Simulation summary

Calculations on Ta at the Σ5 (310)[001] symmetric tilt grain boundary in bcc W (sitting substitutionally on W positions, solute excess counted as 1.26 solute atoms per nm²) with r²SCAN + Landauer transport (remark: this method missed its lab check on pure metals' clean boundaries; may not be converged) yield a segregation-induced change in GB specific resistance of 0.050 fΩ m², an areal resistance of 1.19 fΩ m², an average probability of electron reflection of 50.8 % and a G/A (Landauer) of 0.4278 ×10¹⁵ S/m².
Calculations on F at the Σ9 (114)[1-10] symmetric tilt grain boundary in fcc Cu (substituting for Cu, 3.69 solute atoms per nm²) with r²SCAN + Landauer transport (remark: this method missed its lab check on pure metals' clean boundaries; a lower structure may exist; the solute changed the boundary's structure; may not be converged) yield a segregation-induced change in GB specific resistance of 0.283 fΩ m², an areal resistance of 0.401 fΩ m², an average probability of electron reflection of 31.2 % and a G/A (Landauer) of 0.7788 ×10¹⁵ S/m².
With LAK + Landauer transport, we obtain for C at the Σ3 (112)[1-10] symmetric tilt grain boundary in fcc Ir (interstitial, 1.38 solute atoms per nm²) (remark: the same calculation in r2SCAN missed its lab check on pure metals' clean boundaries; may not be converged) a segregation-induced change in GB specific resistance of -0.025 fΩ m², an areal resistance of 0.578 fΩ m², an average probability of electron reflection of 53.1 % and a G/A (Landauer) of 0.9194 ×10¹⁵ S/m².
Calculations on the F-doped Σ3 (112)[1-10] symmetric tilt grain boundary of fcc Al (sitting substitutionally on Al positions, solute excess counted as 2.56 solute atoms per nm²) with r²SCAN + Landauer transport (remark: this method missed its lab check on pure metals' clean boundaries; may not be converged) yield a segregation-induced change in GB specific resistance of 0.165 fΩ m², an areal resistance of 0.503 fΩ m², an average probability of electron reflection of 41.6 % and a G/A (Landauer) of 0.8262 ×10¹⁵ S/m².
With PBEsol + Landauer transport, we obtain for Zn substituting for Ti at the (113) twin boundary in C54 TiSi2 (coverage of 1.4 solute atoms per nm², with c the longest axis and a the shortest) (remark: the same calculation in r2SCAN missed its lab check on pure metals' clean boundaries; may not be converged) a segregation-induced change in GB specific resistance of 0.23 fΩ m², an areal resistance of 1.89 fΩ m², an average probability of electron reflection of 53.1 % and a G/A (Landauer) of 0.2814 ×10¹⁵ S/m².
Calculations on Ag substituting for Al at the Σ3 (111)[1-10] symmetric tilt grain boundary in CsCl-type RuAl (with 3.24 solute atoms per square nanometre) with PBEsol + Landauer transport (remark: the same calculation in r2SCAN missed its lab check on pure metals' clean boundaries; may not be converged) yield a segregation-induced change in GB specific resistance of -0.42 fΩ m², an areal resistance of 1.08 fΩ m², an average probability of electron reflection of 59.9 % and a G/A (Landauer) of 0.5562 ×10¹⁵ S/m².
With PBEsol + Landauer transport, we obtain for Ag solute at the bcc Mo Σ7 (321)[-111] STGB (sitting substitutionally on Mo positions, solute excess counted as 1.08 solute atoms per nm²) (remark: the same calculation in r2SCAN missed its lab check on pure metals' clean boundaries; may not be converged) a segregation-induced change in GB specific resistance of 0.056 fΩ m², an areal resistance of 0.794 fΩ m², an average probability of electron reflection of 49.5 % and a G/A (Landauer) of 0.6229 ×10¹⁵ S/m².